According to r²SCAN on HSE06 geometries, Ge on Si's site next to interstitial Cu in alpha-quartz SiO2 (P3221) (charge +2, spin 1/2, about C1 symmetry, nucleus: Cu with 4 O at 1.88 to 2.24 Å, part of the defect and with the most spin) (remark: transition-metal guests' couplings missed their lab check; much of the isotropic part may be the PAW potential's error; the orbital term is left out, and may be large) has a ⁶³Cu isotropic hyperfine constant of 132 MHz.
At the DD-PBE0 on HSE06 geometries level, the Ca–Cu complex (Ca_{Al}–Cuᵢ) in alpha-Al₂O₃ (charge +2, spin 1, about C1 symmetry, nucleus: Cu with 6 O at 1.87 to 1.92 Å and 1 Al at 2.27 Å, part of the defect and with the most spin) (remark: transition-metal guests' couplings missed their lab check; much of the isotropic part may be the PAW potential's error; the orbital term is left out, and may be large) shows a ⁶³Cu isotropic hyperfine constant of -320 MHz.
According to DD-PBE0 on HSE06 geometries, the Y–Cu complex (Y_{Hf}–Cuᵢ) in monoclinic HfO₂ (P2₁/c, monoclinic) (charge +1, spin 1/2, about C1 symmetry, nucleus: Cu with 4 O at 1.90 to 1.92 Å and 2 Hf at 2.55 Å, part of the defect and with the most spin) (remark: transition-metal guests' couplings missed their lab check; much of the isotropic part may be the PAW potential's error; the orbital term is left out, and may be large) has a ⁶³Cu isotropic hyperfine constant of -365 MHz.
According to PBEsol on HSE06 geometries, the Cu–Li complex (Cu_{Zn}–Li_{Zn}) in wurtzite ZnO (charge 0, spin 1, about Cs symmetry, nucleus: Cu with 4 O at 1.85 to 1.92 Å, part of the defect and with the most spin) (remark: transition-metal guests' couplings missed their lab check; much of the isotropic part may be the PAW potential's error; the orbital term is left out, and may be large) has a ⁶³Cu isotropic hyperfine constant of -131 MHz.
At the DD-PBE0 on HSE06 geometries level, Cu on Y's site in cubic Y2O3 (Ia-3) (charge +2, spin 1, on the Y site with 6 O at a mean 2.28 Å, about C1 symmetry, nucleus: Cu with 4 O at 1.85 to 1.90 Å, part of the defect, 3.05 Å from the atom with the most spin) (remark: transition-metal guests' couplings missed their lab check; a lower, rearranged state exists) shows a ⁶³Cu isotropic hyperfine constant of -6.55 MHz and an axial hyperfine parameter b of copper-63 (A∥ = a_iso + 2b) of 3.53 MHz.